gaseous Zr(NMe2)3, name: tris(dimethylamido)zirconium by binary-encounter-Bethe (BEB) theory on G0W0 levels//ωB97X-D3(BJ) (remark: not checked against measurements) => total cross section for ionization by electron impact at 8 eV 0.882 Å², total cross section for ionization by electron impact at 10 eV 2.39 Å², total cross section for ionization by electron impact at 12 eV 4.16 Å², total cross section for ionization by electron impact at 15 eV 7.38 Å², total cross section for ionization by electron impact at 20 eV 14.4 Å², total cross section for ionization by electron impact at 30 eV 24.0 Å²
gaseous Fe(CO)3, name: tricarbonyliron by binary-encounter-Bethe (BEB) theory on G0W0 levels//ωB97X-D3(BJ) (remark: not checked against measurements) => total cross section for ionization by electron impact at 8 eV 0.0809 Å², total cross section for ionization by electron impact at 10 eV 0.581 Å², total cross section for ionization by electron impact at 12 eV 1.14 Å², total cross section for ionization by electron impact at 15 eV 1.88 Å², total cross section for ionization by electron impact at 20 eV 4.12 Å², total cross section for ionization by electron impact at 30 eV 8.07 Å²
gaseous Ag(PMe3), name: (trimethylphosphine)silver by binary-encounter-Bethe (BEB) theory on G0W0 levels//ωB97X-D3(BJ) (remark: not checked against measurements) => total cross section for ionization by electron impact at 8 eV 1.57 Å², total cross section for ionization by electron impact at 10 eV 2.44 Å², total cross section for ionization by electron impact at 12 eV 3.47 Å², total cross section for ionization by electron impact at 15 eV 5.60 Å², total cross section for ionization by electron impact at 20 eV 9.84 Å², total cross section for ionization by electron impact at 30 eV 15.5 Å²
gaseous Rh(CO)(NH3), name: ammine(carbonyl)rhodium by binary-encounter-Bethe (BEB) theory on G0W0 levels//ωB97X-D3(BJ) (remark: not checked against measurements) => total cross section for ionization by electron impact at 8 eV 0.268 Å², total cross section for ionization by electron impact at 10 eV 1.38 Å², total cross section for ionization by electron impact at 12 eV 2.59 Å², total cross section for ionization by electron impact at 15 eV 4.23 Å², total cross section for ionization by electron impact at 20 eV 6.97 Å², total cross section for ionization by electron impact at 30 eV 10.8 Å²